DFT results

Compound; Case; Method; Remark; Closest bonding distance of adsorbate Si to surface Hf [Å]; Closest bonding distance of adsorbate H to surface Hf [Å]; Closest bonding distance of adsorbate Si to surface O [Å]; Largest Si-H bond length change, adsorbed minus free molecule [Å]
SiH₂(ads) on a-HfO₂, OH site density 6.7 /nm²; associative (non-dissociative) adsorption at 0.84 nm⁻²; r²SCAN+rVV10; "one small patch, and a learned potential made the glass; at best metastable, as a reacted form is lower in r2SCAN+rVV10; a bond of the surface opens"; 2.61; 2.21; 1.75; 0.141